Within r²SCAN, BaMgSi (space group P6₃/mmc) is found to have a formation energy per atom of -0.39 eV per atom.

H₄INO₃ (space group R3m) was studied in r2SCAN+D4, where its formation energy per atom equals -0.51 eV per atom. As measured, H4INO3 (orthorhombic, Pna21) has a formation enthalpy of -384 kJ/mol, or -0.442 eV/atom (298 K).

Within r2SCAN+U, Cr₂Mn₆O₉ (space group R-3) is found to have a formation energy per atom of -2.04 eV per atom.

β-ClIn was studied in r2SCAN+rVV10, where its formation energy per atom equals -0.93 eV per atom. When ClIn (cubic, P213) is measured, the formation enthalpy is -186 kJ/mol.

ordered W₀.₅Mo₀.₅Pt (space group Pmm2) (spin-paired calculation) was studied in r²SCAN, where its formation energy per atom equals -0.30 eV per atom.

BeRuSi (space group I4mm) was studied in PBE, where its formation energy per atom equals -0.57 eV per atom.

Within PBE, BaDyLaMgS₅ (space group Cmc2₁) is found to have a formation energy per atom of -1.99 eV per atom.

Fe2SiO4 (space group P21/m) was studied in r2SCAN+U, where its formation energy per atom equals -2.13 eV per atom. Experimentally, Fe2SiO4 (fayalite, Pnma) has a formation enthalpy of -1479.9 kJ/mol (298 K).

Hf₂NiS₄ (space group C2/m) was studied in r²SCAN, where its formation energy per atom equals -1.44 eV per atom.

Co₈Mn₃Si₅ (space group Pm-3m) was studied in r²SCAN, where its formation energy per atom equals -0.48 eV per atom.

B₂CaLa₂N₄ (space group Immm) was studied in r²SCAN, where its formation energy per atom equals -1.39 eV per atom.

Within r²SCAN, BiFS (space group P6₃/mmc) is found to have a formation energy per atom of -1.36 eV per atom.

Within r²SCAN, AlGe2 (space group P42/ncm) is found to have a formation energy per atom of 0.19 eV per atom.

Within r²SCAN, Ca₂Ge₂Hf₂O (space group I4/mmm) is found to have a formation energy per atom of -1.32 eV per atom.

Within r2SCAN+U, F₆FeZr (space group P-1) is found to have a formation energy per atom of -3.47 eV per atom.

Within r²SCAN, CrB-type GeSr (space group Cmcm) is found to have a formation energy per atom of -0.72 eV per atom.